Computed values

At the r²SCAN+rVV10 level, Cs2KCdCl5 (space group Pmm2) shows an average volume per atom of 34 Å3/atom.
According to r²SCAN+U, AgMn2O4 (space group No. 10) has an average volume per atom of 13 Å3/atom.
According to HSE, half-Heusler TaIrSn has an average volume per atom of 20 Å3/atom.
According to r²SCAN+U, K3W4O13 (space group No. 139) has an average volume per atom of 13 Å3/atom.
At the r²SCAN+U level, NaAgCrF6 (space group No. 15) shows an average volume per atom of 13 Å3/atom.
At the r²SCAN+rVV10 level, CuHgInI6 (space group No. 5) shows an average volume per atom of 43 Å3/atom.
According to r²SCAN, FeNiSiP (space group No. 11) has an average volume per atom of 12 Å3/atom.
At the r²SCAN+U level, FeIBr (space group Cm) shows an average volume per atom of 31 Å3/atom.